Computed values

Ta2NbP (space group Cmcm)
functional: DFT-r2SCAN
density of states within about 0.2 eV of the Fermi level: 0.434 states/eV per atom

MgMn2P2O8F2 (space group P1, no. 1), point defect V_F⁰ (next to 1 Mg and 1 Mn), 30-atom supercell, elemental reference states
functional: DFT-HSE06
formation energy: 3.75 eV

MnFe3PtNi3 intermetallic (space group Imm2, no. 44)
functional: DFT-HSE06
density of states within about 0.2 eV of the Fermi level: 0.317 states/eV per atom
spin polarisation near the Fermi level: -34.42 %
largest spin moment on one atom: 3.977 μB

Ti2Pt intermetallic (space group I4/mmm, no. 139)
functional: r²SCAN+SOC
density of states within about 0.2 eV of the Fermi level: 0.540 states/eV per atom
mean Fermi velocity: 4.974 10⁵ m/s